Simulation summary

Nb1 Si6 Ti1 V1 (Fmm2) was studied in r2SCAN meta-GGA, where its electron-phonon coupling constant λ equals 0.442 and its electrons' mean free path at 300 K equals 6.223 nm.

Within DFT (PBEsol), Cu is found to have an electron-phonon coupling constant λ of 0.119 and an electrons' mean free path at 300 K of 41.09 nm. Experiment gives it an electron–phonon coupling constant of 0.08 (femtosecond pump-probe reflectivity).

Within DFT (PBEsol), N4 Ti3 W1 (Cmm2) (in the WMo3N4 lattice) is found to have an electron-phonon coupling constant λ of 0.478 and an electrons' mean free path at 300 K of 3.064 nm.

Heusler YPd2In was studied in DFT (PBEsol), where its electron-phonon coupling constant λ equals 0.617 and its electrons' mean free path at 300 K equals 5.090 nm.